DFT results

Calculations on KCO<sub>2</sub> (010) (Pbam) (5.5 Å slab) with PBE yield a mean nearest-neighbour (NN) spacing of 1.611 Å, a slab thickness between the outermost nuclei of 3.970 Å and a minimum distance between any two atoms of 1.232 Å.

With PBEsol, we obtain for a slab cut parallel to the (001) plane of HfZrO<sub>4</sub> (~7 Å thick ({100} of the parent tetragonal lattice), outermost O replaced by S) a mean nearest-neighbour (NN) spacing of 2.171 Å, a thickness excluding van der Waals radii of 7.377 Å and a distance from a substituent to the closest unsubstituted atom of the slab of 2.525 Å.

With PBE+D3(BJ), we obtain for a sheet of delta-GaSe (P63mc) (3 layers) a mean nearest-neighbour (NN) spacing of 2.468 Å, a thickness excluding van der Waals radii of 20.77 Å and an average interlayer distance d of 7.968 Å.

Calculations on the (001) facet of galena (PbS) (5.9 Å slab) with PBEsol yield a mean nearest-neighbour (NN) spacing of 2.661 Å, a slab thickness between the outermost nuclei of 2.800 Å and a minimum distance between any two atoms of 2.661 Å.

Calculations on the (101) facet of cooperite (PtS) (12.2 Å slab) with PBE yield a mean nearest-neighbour (NN) spacing of 2.297 Å, a slab thickness between the outermost nuclei of 10.51 Å and a minimum distance between any two atoms of 2.246 Å.

Calculations on a sheet of HfTaSe4 (C2/m) (2 layers) with PBE+D3(BJ) yield a mean nearest-neighbour (NN) spacing of 2.614 Å, a thickness excluding van der Waals radii of 9.392 Å and an average interlayer distance d of 6.107 Å.

Calculations on the (111) surface of K (Im-3m) (12.0 Å film) with PBEsol yield a mean nearest-neighbour (NN) spacing of 4.387 Å, a slab thickness between the outermost nuclei of 10.32 Å and a minimum distance between any two atoms of 4.384 Å.

With PBE+D3(BJ), we obtain for an atomically thin sheet of beta-MgCl<sub>2</sub> (P-3m1) (N = 3 layers) a mean nearest-neighbour (NN) spacing of 2.501 Å and a thickness excluding van der Waals radii of 14.46 Å.

With PBEsol, we obtain for TiIrO<sub>4</sub> (010) (Cmmm) (12.9 Å slab) a mean nearest-neighbour (NN) spacing of 1.933 Å, a slab thickness between the outermost nuclei of 12.21 Å and a minimum distance between any two atoms of 1.808 Å.

With LDA, we obtain for an atomically thin sheet of ZrSnSTe<sub>3</sub> a mean nearest-neighbour (NN) spacing of 2.701 Å, a thickness excluding van der Waals radii of 3.643 Å, an a-axis lattice constant of 3.827 Å, a unit-cell parameter b of 6.934 Å and an average bond length from Te to its 3 closest atoms of 2.914 Å.

With PBE, we obtain for the (001) surface of monoclinic HfO2 (P21/c) (7.9 Å film) a mean nearest-neighbour (NN) spacing of 1.998 Å, a slab thickness between the outermost nuclei of 7.284 Å and a minimum distance between any two atoms of 1.975 Å.

Calculations on the (11-20) surface of O3-NaCoO2 (R-3m) (10.1 Å film) with r²SCAN yield a mean nearest-neighbour (NN) spacing of 1.982 Å, a slab thickness between the outermost nuclei of 9.273 Å and a minimum distance between any two atoms of 1.819 Å.